sulfur substituting for ruthenium at the Σ7 (321)[-111] symmetric tilt grain boundary in CsCl-type RuAl, Ru-site substitution at the loosest site, GB area per solute 1.00 nm²
functional: r²SCAN
remark: not checked against measurements
segregation energy from a substitutional site in bulk RuAl (negative if bound): -1.43 eV